Calculated properties

Compound	Symmetry	Functional	Result	measured
LiNbO3-type magnesium metastannate	-	r²SCANh	formation energy per atom -2.31 eV atom⁻¹	-
Cr3Si	Pm-3n	DFT-r2SCAN	mass per unit volume 6.67 g cm⁻³; energy relative to competing phases -17 meV/atom; atomisation energy per atom 3.94 eV atom⁻¹; D(EF) 0.58 per eV per atom	density = 6.4 g/cm³ (cubic, 298 K)
La5Ni2Sn	Cmcm	DFT-r2SCAN	mass per unit volume 6.62 g cm⁻³; energy relative to competing phases 92 meV/atom; atomisation energy per atom 4.38 eV atom⁻¹; D(EF) 0.89 per eV per atom	-
VTiF7	Imma	r²SCAN+U	mass per unit volume 2.92 g cm⁻³	-